1. V₂Cu₂MgBaO₈ (space group P3̄): PBEsol θD from elastic constants 425.6 K
2. RbMg4PAs2 (space group P4/mmm): optPBE-vdW θD from elastic constants 275.1 K
3. SnCu₂MgOSe₃ (space group Cm): PBEsol θD from elastic constants 236.5 K
4. Na₂CsBN₂ (space group I4/mmm): rev-vdW-DF2 θD from elastic constants 321.9 K